Calculated properties

compound & space group & system & method & remark & result \\
\hline
β-Si$_3$N$_4$(0001) surface with 6.0 NH$_2$ groups and 6.0 NH groups per nm² & - & etch step (*N)GeF3 + HF(g) → *NH + GeF4(g) (HF breaking the last Ge-N back bond; once the site has reacted with 2 HF; Ge in place of the reacting Si atom; the site also has a dative bond to *NH; the site also has a dative bond to *NH2), 1.50 nm² surface cell & r2SCAN+rVV10 & the reference surface relaxed to a lower form & vacuum-referenced highest occupied eigenvalue of the slab prior to the step -5.26 eV; lowest unoccupied orbital energy of the initial slab on the absolute vacuum scale -1.10 eV \\
antipolar orthorhombic (Pbca) HfO2 with Mg on 3.12% of the cation sites and W on 3.12% of the cation sites & - & stress-free, one quasi-random Hf30MgWO64 cell & r2SCAN & not checked against measurements & minimum pseudocubic lattice parameter 4.999 Å; middle pseudocubic lattice parameter 5.058 Å; longest pseudocubic lattice parameter 5.219 Å \\
polar orthorhombic Hf$_{0.5}$Zr$_{0.5}$O$_2$ (space group Pca2_1) with 6.25% of the cations replaced by Sr and 12.5% by Nb & - & stress-free, one Hf$_{13}$Zr$_{13}$Nb$_4$Sr$_2$O$_{64}$ SQS, homogeneous ferroelectric reversal, oxygen shifting across the cation planes via the Pbcm phase & PBEsol & not checked against measurements & polarization switching barrier 123.1 meV per formula unit; ΔE between final and initial polarization states, E$_{final}$ − E$_{initial}$, with dopants kept on their original sites -0.1 meV per formula unit; P$_s$ = ΔP/2 along the c axis 71.8 μC/cm² \\
anatase-type TiO$_2$–GeO$_2$ superlattice with (001) stacking & - & 2:1 layering, zero stress, C2/c, ideal-anatase axes labelled a ≤ b, monodomain at 0 K, strain held fixed & PBEsol & the same calculation in r2SCAN+rVV10 missed its lab check & out-of-plane ε$_r$ between E = ±1 MV/cm 15.9; dielectric polarisation induced along the layer normal by a 1 MV cm⁻¹ field 1.32 μC/cm²; energy storage density at 1 MV/cm perpendicular to the layers 0.66 J/cm³ \\
bixbyite In2O3 & Ia-3 & Hf on In's site next to a vacancy of In, charge -1, spin 1/2, on the In site with 6 O at a mean 2.18 Å and the In site with 6 O at a mean 2.19 Å, about C1 symmetry, nucleus: In with 6 O at 2.10 to 2.27 Å, 2.22 Å from the atom with the most spin & r2SCAN on HSE06 geometries & this charge is never the stable one; the sign means little, as η is near 1 & NQCC of ¹¹⁵In 171 MHz \\
gaseous Ru(CH3)2Cl2 & - & - & ωB97M-V//ωB97X-D3(BJ) & - & singlet–triplet energy difference (singlet minus triplet) 11.4 kJ/mol \\
Ga(C$_2$H$_4$)(C$_2$H$_5$)$_2$ + CH$_4$ abstraction channel of the gas-phase Ga(C$_2$H$_5$)$_3$ + CH$_3$ reaction & - & - & ωB97X-D3(BJ) & - & 298 K reaction entropy at 1 bar -11.4 J/(mol K); ΔZPE of reaction 8.2 kJ/mol \\
non-crystalline GaF$_3$ & - & reaction Ga(PMe3)* + PMe3(g) → Ga(PMe3)2* at a top Ga atom (originally bonded to 5 F), 1.39 nm² surface cell & rev-vdW-DF2//r2SCAN+rVV10 & not checked against measurements; a state may be metastable; one site of one small amorphous model & ΔE$_{rxn}$ for the ligand-uptake step -1.63 eV \\
bare Ru(0001) & - & band of the scissor of NH2 bonded to two Ru (2 modes per cell) at the reacting site after the step N2H4 → NH2* + NH2* (N2H4 dissociates at its N-N bond), 1.0 nm² cell & r2SCAN+rVV10 & not checked against measurements; the product may have lower forms & absolute IR intensity A per cell (E-field perpendicular to the surface) 55 km/mol \\
cleavage of the Hf–O bond by aqueous HF$_2$⁻ in the Hf(OH)$_3$-OHf(OH)$_3$ cluster model of HfO$_2$ & - & 3 additional explicit waters, etchant concentration 1 mol/L, via initial coordination of the entering group to the metal & LC-ωPBE-D3(BJ)/SMD//B3LYP-D4 & this method missed its lab check; the change with temperature is unreliable; the metal has fewer neighbors than in many solids, so may react far more easily than its film; the metal may hold too few waters; ωB97M-V's barriers on metals are below measured ones; forms with a further bridge, which can be much lower, were left out & log10 k (Eyring, per bond, k in s⁻¹, 80 °C, 1 M etchant) 3.6 \\
α-quartz silica & P3$_2$21 & substitutional S on the O site adjacent to substitutional Sn on the Si site (S$_\text{O}$–Sn$_\text{Si}$), charge +1, spin 1/2, about C1 symmetry, nucleus: Sn with 3 O at 1.88 to 1.91 Å and 1 S at 2.45 Å, part of the defect, 2.45 Å from the atom with the most spin & DD-PBE0 on HSE06 geometries & the isotropic part lacks core polarization & Fermi contact term of the ¹¹⁹Sn hyperfine interaction 172 MHz; anisotropic ¹¹⁹Sn hyperfine coupling constant b (A∥ = a + 2b) 11.2 MHz \\
zirconium silicate & I4$_1$/amd & substitutional F on the O site adjacent to a Zr-site vacancy (F$_\text{O}$–V$_\text{Zr}$), charge -1, atom: F with 1 Si at 1.62 Å and 1 Zr at 2.45 Å, part of the defect & PBEsol ΔSCF on r2SCAN geometries & such values missed their lab check, which had only other elements & ΔE$_B$(F 1s) relative to F_O (q = +1) -1.59 eV \\
amorphous indium gallium zinc oxide with an atomic ratio of In:Ga:Zn = 3:1:1 & - & Zn atom (neighbours O at 1.89, 1.94, 1.96 and 2.06 Å; nearest metal In at 2.97 Å; 2.29 Å from the defect) at interstitial H (charge +1; as a hydroxyl; nearest metals Zn at 2.3 Å, Zn at 2.5 Å, In at 2.6 Å, In at 2.8 Å and In at 2.8 Å) & LAK on r2SCAN geometries & such values missed their lab check; a learned potential made the glass; includes a lasting rearrangement of the glass & zinc-67 quadrupolar coupling C_Q 32.6 MHz; η (EFG) 0.60 \\
a-InGaZnO (In:Ga:Zn = 1:4:1) with one O atom replaced by F & - & O site, d(O–Ga) = 1.87, 2.10 Å and d(O–In) = 2.18 Å in the pristine structure, E$_F$ = E$_{CBM}$, chemical potentials from ½F$_2$ and ½O$_2$ & HSE06 & a learned potential made the glass; not checked against measurements; one site in one model & E$_f$ (q = +1) -1.59 eV \\
ZrO$_2$(-111) (monoclinic, fluorinated surface, 18.0 F/nm²) & - & reaction Zr* + F* + HCOOH(g) → Zr(HCOO)* + HF(g) at a top Zr atom (originally bonded to 6 F; already out on the surface, 6.4 Å from its lattice site), rebuilt surface structure, A$_{cell}$ = 1.33 nm² & HSE06-D3(BJ)//r2SCAN+rVV10 & not checked against measurements; includes a rearrangement of the surface; the surface has many rebuilt forms, and lower ones may exist; the surface is metastable, as it has a lower form & ΔE$_{rxn}$ for the ligand-uptake step -0.34 eV \\
N substituting for O, with H added, near the a-Al$_2$O$_3$/a-InGaZnO$_4$ interface & - & distance from interface 1 into the amorphous Al$_2$O$_3$: 2.7 Å & HSE06 & one site in one model; shallow levels aren't counted; the passivant doesn't stay bonded at the defect; includes a wider rearrangement of the stack; a more oxidized form may be more stable; its depth differs with its charge & equilibrium trap charge state with E$_F$ at E$_v$ of a-InGaZnO$_4$ 6 e; charge state of lowest formation energy at the conduction band minimum of amorphous InGaZnO$_4$ 0.00 e \\
clean (2 × 1) Ge(001) surface & - & gain peak (mostly the Ge-H stretch of GeH bonded to three Ge) in the infrared difference spectrum (after less before, reacting groups only, field normal to the surface, 20 cm-1 line width) of the step AsH3(g) → AsH2* + H* (at the two atoms of one dimer (bare Ge and bare Ge)), cell area 2.6 nm² & r2SCAN+rVV10 & not checked against measurements; the product may have lower forms & IR band strength gained per cell, quoted for a single line with the same peak height 20 km/mol \\
gallium zinc oxide (amorphous, 1 Ga per 2 Zn) & - & Zn atom (bonded to 4 O; to 5 O without the defect; 3.73 Å from the defect) at interstitial H (charge -1; as H on metal; nearest metals Zn at 1.6 Å, Zn at 1.6 Å, Ga at 3.0 Å, Zn at 3.5 Å and Zn at 3.6 Å) & r2SCAN & such values missed their lab check; a learned potential made the glass; usually not the lowest form at this charge; includes a lasting rearrangement of the glass & zinc-67 quadrupolar coupling C_Q -17.5 MHz; η (EFG) 0.13 \\
decomposition of surface-bound CCCHCO to surface-bound CCHCC and oxygen adatom on Ir(100) & - & - & rev-vdW-DF2 & - & length of the breaking C-O bond in the transition state 2.01 Å; magnitude of the imaginary frequency at the transition state in the rigid-slab approximation 385 cm-1; q$_{Bader}$(ads) at the TS -1.31 e; ZPE correction to the forward barrier -0.05 eV \\
Zn-doped rutile TiO$_2$ with 1 Zn replacing Ti and 2 interstitial H per 16 formula units & - & most stable configuration found, fully relaxed cell, P1 symmetry, parent rutile axes a ≤ b, monodomain response at 0 K and fixed strain & PBEsol & the same calculation in r2SCAN+rVV10 missed its lab check; the rutile cell can't hold a distortion that may lower it; a very soft mode makes the permittivity uncertain along one axis; functionals disagree over twofold along one direction; functionals disagree on whether it's polar; the cell is polar, so this may be a frozen ferroelectric's response; undoped rutile TiO2 comes out much too soft & lowest eigenvalue of ε(0) 124; middle principal value of the diagonalised static permittivity tensor 193; largest eigenvalue of the static dielectric tensor 600 \\
Al$_2$O$_3$(0001) (α phase, bare surface) & - & etch step SF6(g) → 3 F (each on 1 Al) + SF3 (near the surface, with no covalent bond to it), where the SF3 is held as a cation (SF6 breaking its S-F bond), 1.37 nm² surface cell & rev-vdW-DF2//r2SCAN+rVV10 & not checked against measurements & adsorption energy of the unreacted molecule (negative = exothermic) -0.31 eV; reaction energy referenced to the separated reactants -3.19 eV \\
amorphous Si$_{46}$N$_{32}$C$_{26}$H$_{28}$ (SiCN:H, [H] = 21 at.%) & - & reaction Si-C + HCl → Si-Cl + H-C of one molecule with one Si-C bond, at one 1.92 Å bond picked as typical, with the attacked Si bonded to 1 H, 1 N and 2 C, and the leaving C to 4 Si at angles of 97°, 111° and 119° to the bond, before the molecule comes & r2SCAN+rVV10 & the glass is a bond-switching model & Bader atomic charge Q of the attacked silicon centre 2.80 e; Bader charge of the leaving carbon -2.66 e \\
C-type yttrium oxide & - & substitutional Zn on the Y site (Zn$_\text{Y}$), Y site with O coordination number 6 and average bond distance 2.28 Å, supercell moment 0 μB for charge -1, 1 μB for charge -2 & DD-r2SCAN & it has rearranged away from the named sites; one charge is never the lowest (negative U); one vibration describes it poorly; from an extrapolated curve; such barriers missed their lab check, and real ones can be far lower & Marcus-theory energy barrier to electron capture, initial charge -1 0.22 eV \\
gaseous ReBr3 & - & name: rhenium tribromide & binary-encounter-Bethe (BEB) theory on G0W0 levels//ωB97X-D3(BJ) & not checked against measurements & total electron impact ionisation cross-section at 10 eV 0.187 Å²; total electron impact ionisation cross-section at 12 eV 1.12 Å²; total electron impact ionisation cross-section at 15 eV 4.38 Å²; total electron impact ionisation cross-section at 20 eV 9.16 Å²; total electron impact ionisation cross-section at 30 eV 14.7 Å²; total electron impact ionisation cross-section at 50 eV 18.2 Å² \\